First-principles data

When Cu2HgSnSe3S (Cm, #8) is calculated with r²SCAN, the ρ is 6.231 g/cm3, the mean distance to the closest neighbouring atom is 2.400 Å, the unit-cell edge length a is 8.189 Å, the unit cell dimension b is 8.205 Å, the lattice parameter c is 6.980 Å and the conventional-cell β is 125.6 degrees. When pyrite-type RuO2 is calculated with BLYP, the DOS near EF (about ±0.4 eV) is 0.553 states/eV per atom. We ran PBEsol+DMFT on a germanium substitutional on silicon (GeSi) in Ni7Si (Fm-3m, #225) (sublattice concentration 1/4) and found that its maximum PM-phase persistent d-shell moment is 0.263 μB and its instantaneous d-shell moment (maximum over sites) is 1.044 μB. When the neutral carbon vacancy (VC) in TiNb3CN3 (Pm-3m, #221) (supercell of 32 atoms) is calculated with HISS, the DOS near EF (about ±0.4 eV) is 0.341 states/eV per atom. When a silicon substitutional on antimony (SiSb) (site 3 of 3) in InAl5As3Sb3 (P3m1, #156) (sublattice concentration 1/9) is calculated with r²SCAN+rVV10 (remark: doubtful: it includes the strain energy of another functional's geometry), the energy of substitution is 0.8 eV. When a neutral Zn vacancy (site 1 of 5) in Sr2Zn7In (P-4m2) (30-atom cell) is calculated with BEEF-vdW, the DOS near EF (about ±0.4 eV) is 0.498 states/eV per atom. When a platinum substitutional on aluminum (PtAl) in 211 MAX phase Nb2AlC (sublattice concentration 1/8) is calculated with PET-OMAD-S (machine-learned potential), the energy of substitution is -0.2 eV. We ran SG4 on a (110) thin film of PdCu4Zn5 (thickness ~8 Å, Al replacing the outermost Zn atoms) and found that its vacuum work function is 4.6 eV. When the (100) facet of SrZnBiSb (I4/mmm, #139) (11.2 Å thin film) is calculated with AM05 (remark: doubtful: it includes the strain energy of another functional's geometry), the surface energy σ is 0.7 J m-2. When the (100) surface of Cs2MgBr4 (I4/mmm) (5.4 Å film) is calculated with HSE, the theoretical electronic band gap is 4.8 eV. When a strontium substitutional on lead (SrPb) in PbBrI (Pnma, #62) (sublattice concentration 1/8) is calculated with PBE0-1/3, the theoretical width of the largest electronic gap close to EF is 4.656 eV and the theoretical occupied-unoccupied gap is 4.656 eV. We ran HSE06+D3(BJ) on a sheet of Hf5S8Se2 (C2/m) (1 layer) and found that its VBM depth below vacuum is 6.7 eV. When the (0001) facet of Sc4RhNi2 (R-3m, #166) (21.6 Å thin film) is calculated with r²SCAN, the theoretical electronic band gap is 0.0 eV. When neutral arsenic on the chlorine site (AsCl) in Sr2AsCl (R-3m, #166) (supercell of 28 atoms) is calculated with DFT-LDA (remark: doubtful), the net spin magnetization integrated over the cell is 0.468 μB and the maximum local spin moment is 0.132 μB. When the neutral platinum vacancy (VPt) in TiPtS3Se (Cm, #8) (supercell of 36 atoms) is calculated with r²SCANh+SOC, the theoretical width of the largest electronic gap close to EF is 1.072 eV and the theoretical occupied-unoccupied gap is 1.072 eV. We ran PET-OMAD-S (machine-learned potential) on an antimony substitutional on tin (SbSn) in La3RhAl3Sn2 (P31m, #157) (sublattice concentration 1/6) and found that its energy of substitution is -0.4 eV.